Computed values

At the r²SCAN level, Fe3Ru in P4/mmm shows an ε2 at 3 eV excluding the intraband (Drude) term of 25 and an ε2 at 5 eV excluding the intraband (Drude) term of 7.4.
According to r²SCAN, YMg4Pd2 in P42/mnm has an ε2 at 3 eV excluding the intraband (Drude) term of 6.2 and an ε2 at 5 eV excluding the intraband (Drude) term of 3.5.
According to r²SCAN, LaScPd2 in P4/mmm has an ε2 at 3 eV excluding the intraband (Drude) term of 7.8 and an ε2 at 5 eV excluding the intraband (Drude) term of 9.0.
At the r²SCAN level, MgHf2Mo in P4/mmm shows an ε2 at 3 eV excluding the intraband (Drude) term of 17 and an ε2 at 5 eV excluding the intraband (Drude) term of 9.5.
According to r²SCAN, TaVMn4 in F-43m has an ε2 at 3 eV excluding the intraband (Drude) term of 21 and an ε2 at 5 eV excluding the intraband (Drude) term of 11.
According to r2SCAN+rVV10, La4BiAs2P in P2/m has an ε2 at 0.5 eV excluding the intraband (Drude) term of 8.7, an ε2 at 0.75 eV excluding the intraband (Drude) term of 11, an ε2 at 1 eV excluding the intraband (Drude) term of 10, an ε2 at 1.25 eV excluding the intraband (Drude) term of 9.6, an ε2 at 1.5 eV excluding the intraband (Drude) term of 9.7 and an ε2 at 2 eV excluding the intraband (Drude) term of 8.2.
According to r²SCAN, LiYbS2 in R-3m has an ε2 at 0.5 eV excluding the intraband (Drude) term of 2.3, an ε2 at 0.75 eV excluding the intraband (Drude) term of 12, an ε2 at 1 eV excluding the intraband (Drude) term of 6.7, an ε2 at 1.25 eV excluding the intraband (Drude) term of 3.5, an ε2 at 1.5 eV excluding the intraband (Drude) term of 1.8 and an ε2 at 2 eV excluding the intraband (Drude) term of 1.2.
At the r²SCAN level, Zr4GaGe in I422 shows an ε2 at 3 eV excluding the intraband (Drude) term of 14 and an ε2 at 5 eV excluding the intraband (Drude) term of 10.
At the r2SCAN+rVV10 level, BiPt2Te3 in P-3m1 shows an ε2 at 3 eV excluding the intraband (Drude) term of 12 and an ε2 at 5 eV excluding the intraband (Drude) term of 6.2.
At the r²SCAN level, Ca2Au6In3 in Cmmm shows an ε2 at 3 eV excluding the intraband (Drude) term of 4.9 and an ε2 at 5 eV excluding the intraband (Drude) term of 4.4.
According to r2SCAN+rVV10, InSn3Te4 in P4/mmm has an ε2 at 0.5 eV excluding the intraband (Drude) term of 11, an ε2 at 0.75 eV excluding the intraband (Drude) term of 64, an ε2 at 1 eV excluding the intraband (Drude) term of 40, an ε2 at 1.25 eV excluding the intraband (Drude) term of 38, an ε2 at 1.5 eV excluding the intraband (Drude) term of 46 and an ε2 at 2 eV excluding the intraband (Drude) term of 45.
At the r²SCAN level, LaRhSbO in P4/nmm shows an ε2 at 0.5 eV excluding the intraband (Drude) term of 9.4, an ε2 at 0.75 eV excluding the intraband (Drude) term of 7.2, an ε2 at 1 eV excluding the intraband (Drude) term of 7.2, an ε2 at 1.25 eV excluding the intraband (Drude) term of 5.8, an ε2 at 1.5 eV excluding the intraband (Drude) term of 5.6 and an ε2 at 2 eV excluding the intraband (Drude) term of 12.